Within r2SCAN+rVV10//rev-vdW-DF2, CH3CH(CH3)OH* → CH3CH(CH2)OH* + H* on Mo(110) precovered with 2.9 (CH3)3CN/nm² (cell cross-section 1.75 nm^2) (remark: the same calculation in rev-vdW-DF2 missed its lab check on clean surfaces' barriers) is found to have an activation barrier from the adsorbed reactant of 0.79 eV and an energy of the transition state relative to the gas-phase reactant of 0.20 eV. Within optB88-vdW//rev-vdW-DF2, the dissociation of Ru(acac)3* into Ru(acac)2* and acac* on Ru(0001) with 15.7 preadsorbed Zn atoms per nm² (1.59 nm² cell, acac: acetylacetonate) (remark: the same calculation in rev-vdW-DF2 missed its lab check on clean surfaces' barriers; DFT didn't follow the whole path) is found to have an activation barrier from the adsorbed reactant of 0.59 eV and an energy of the transition state relative to the gas-phase reactant of -0.17 eV. the surface step Ni(PF3)4(ads) → Ni(PF3)3(ads) + PF3(ads) on Al/Ni-terminated NiAl(110) with a preadsorbed CH3 coverage of 2.4 nm⁻² (cell cross-section 1.64 nm^2) was studied in rev-vdW-DF2 (remark: this method missed its lab check on clean surfaces' barriers), where its activation barrier from the adsorbed reactant equals 1.24 eV, its energy of the transition state relative to the gas-phase reactant equals 0.74 eV and its energy of the transition state less that on the clean surface, both relative to the gas equals -0.10 eV. the reaction Rh(C2H4)(acac)* → Rh(C2H4)* + acac* on Rh(100) (acac: acetylacetonate) was studied in optB88-vdW//rev-vdW-DF2 (remark: the same calculation in rev-vdW-DF2 missed its lab check), where its activation barrier from the adsorbed reactant equals 0.46 eV.